## low-cristobalite SiO₂(101) with 4.9 F per nm², ligand transfer F* + BCl3 → Cl* + BFCl2, which hands Cl to a top Si atom (originally bonded to 3 O and 1 F), 1.63 nm² cell
r2SCAN+rVV10 results
difference in zero-point energy between the transition state and the adsorbed state (TS minus adsorbed): -0.01 eV
zero-point energy correction to the transition-state energy, relative to the separated reactants: 0.00 eV
ΔZPE_ads (before reaction): 0.01 eV
zero-point energy correction to the reaction energy, from separated reactants to separated products: 0.00 eV

## the reaction RhCl(CO)2* → Rh(CO)2* + Cl* on Rh(111) precovered with 9.9 O per nm², 1.01 nm² cell
harmonic transition-state theory on optB88-vdW//rev-vdW-DF2 results
remark: the same calculation in rev-vdW-DF2 missed its lab check on clean surfaces' barriers; the layer rearranges into a higher form than its reference, and a lower one may exist; the search may have missed a lower arrangement of the layer
log10 k_fwd (s⁻¹) at 200 °C: 5.6
log10 k_fwd (s⁻¹) at 300 °C: 6.9
log10 k_fwd (s⁻¹) at 400 °C: 7.8
base-10 logarithm of the per-site reverse rate constant in s⁻¹ at 300 °C and unit coverages: 10.9
decadic logarithm of the reactive sticking coefficient at 300 °C in the absence of blocking by the layer: 0.0

## amorphous InGaZnO₄ with a surface OH density of 6.9 nm⁻², surface O atom (bonded to H and Ga, and to Ta of the adsorbate; donating an H bond to O; 0.5 Å below the adsorbate-free surface's top heavy atom) beside intact adsorbed Ta(NMe2)5, coverage 0.86 per nm²
r2SCAN+rVV10 results
remark: one small patch, and a learned potential made the glass; the surface is metastable, as it has a lower form; at best metastable, as a reacted form is lower
O-H bond distance: 0.97 Å
O-Ga bond distance: 1.99 Å
d(O–Ta_ads): 2.11 Å
H···A contact length of the donated hydrogen bond (A = O): 2.02 Å

## Ta (Im-3m), Ni on Ta's site
LAK + defect scattering theory results
residual resistivity per atomic percent in the dilute limit: 4.16 μΩ cm per at.%

## intermediate of the gas-phase ligand exchange Hf(N(CH3)2)4 + AlH3 → HfH(N(CH3)2)3 + AlH2(N(CH3)2), singlet, with both the old and the new bonds
ωB97M-V//ωB97X-D3(BJ) results
remark: not checked against measurements
H − H(separated reactants) at 298 K: -164.2 kJ/mol

## gaseous C2F5CH=CH2, name: 3,3,4,4,4-pentafluoro-1-butene
ωB97M-V//ωB97X-D3(BJ) results
vertical IE: 11.24 eV
adiabatic ionization energy (AIE): 10.82 eV

## t-phase HfO₂ (space group P42/nmc) with 6.25 cation% In and 6.25 cation% Ta, stress-free, one quasi-random Hf28In2Ta2O64 cell
r2SCAN+rVV10 results
remark: the tetragonal cell is distorted, and is tetragonal only on average
average transverse effective charge Z*T of In: 3.60 e
average transverse effective charge Z*T of Hf: 5.26 e
average transverse effective charge Z*T of Ta: 6.12 e
average transverse effective charge Z*T of O: -2.61 e

## gaseous Ti(iPr)Cl3, name: trichloro(isopropyl)titanium
r2SCAN-D4//ωB97X-D3(BJ) results
remark: not checked against measurements
vertical IE: 9.21 eV
adiabatic ionization energy (AIE): 8.49 eV
vertical electron affinity: 1.33 eV
electron affinity (adiabatic): 1.85 eV
anion VDE: 2.16 eV

## perovskite SrTiO₃ supercell of 8 formula units with 1 Ti replaced by Zn and another 2 by Nb, lowest arrangement found, stress-free, space group P1, pseudocubic axes a ≤ b ≤ c
r2SCAN+rVV10 results
remark: not checked against measurements; functionals give different space groups; the cell is polar, so this may be a frozen ferroelectric's response; omits the quantum motion that keeps real SrTiO3 non-polar; includes local shifts around the defects
ionic polarisation using formal charges: 6.8 μC/cm²

## gallium nitride GaN (P6₃mc, #186), ordered substitutional alloy with Sc occupying 1/2 of the Ga sites, wurtzite structure, neutral GaScN2 cell of symmetry P3m1, Sc fills whole (0001) planes, in tension along [0001], other stresses relaxed
r2SCAN results
separation of the scandium–nitrogen neighbours most extended by the load at 12.5% applied tensile strain: 2.315 Å
separation of the scandium–nitrogen neighbours most extended by the load at 15% applied tensile strain: 2.384 Å
separation of the scandium–nitrogen neighbours most extended by the load at 17.5% applied tensile strain: 2.469 Å
separation of the scandium–nitrogen neighbours most extended by the load at 18.9% applied tensile strain: 2.528 Å
separation of the scandium–nitrogen neighbours most extended by the load at 20% applied tensile strain: 2.574 Å
separation of the scandium–nitrogen neighbours most extended by the load at 21.2% applied tensile strain: 2.635 Å

## hydroxylated α-Al2O3(0001), with 15.3 bridging OH per nm², after replacing 10.2 OH per nm² by F, reaction OH(surface) + 1/2 F2(g) → F(surface) + 1/2 O2(g) + 1/2 H2(g), 1.37 nm² cell
rev-vdW-DF2//r2SCAN+rVV10 results
remark: not checked against measurements
mean energy change of the reaction on going from zero to this coverage: -0.80 eV

## zinc oxide ZnO (P6₃mc, #186), (0001) I2 intrinsic stacking fault, under 3% compressive strain along the plane's normal, counting the work against that constant stress
HSE06 on r2SCAN geometries results
fault-induced potential step ΔV (electron potential energy), crossing towards the cation face: -0.264 eV